* bare (-111) surface of monoclinic ZrO2, surface Zr atom (bonded to 6 O, and to I of the adsorbate; 1.2 Å below the adsorbate-free surface's top heavy atom; one of 2 alike) beside intact adsorbed SiH2I2, coverage 0.75 per nm²: r2SCAN on r2SCAN+rVV10 geometries (remark: partly dissociated, with a bond stretched by over 18%; at best metastable, as a reacted form is lower) Bader atomic charge q(Zr) in the electronic ground state 2.61 e, final-state partial charge on Zr from Bader analysis, including the charge of the core hole 2.64 e, difference between the highest and lowest initial-state Zr 3d5/2 shifts of like atoms 0.20 eV
* β-Si3N4(0001) with 6.0 OH and 6.0 NH per nm², Zr atom (in C12H33N4Zr; bonded to 4 N, and to O of the surface) of reacted Zr(NEtMe)4 (turned into C12H33N4Zr (with H from the slab, on O)), coverage 0.67 per nm²: r2SCAN on r2SCAN+rVV10 geometries (remark: the surface is metastable, as it has a lower form; other products may be lower) Bader atomic charge q(Zr) in the electronic ground state 2.39 e, final-state partial charge on Zr from Bader analysis, including the charge of the core hole 2.30 e, change in adsorbate Bader electron population from the ground state to the core-hole state (overestimates electron transfer) 0.13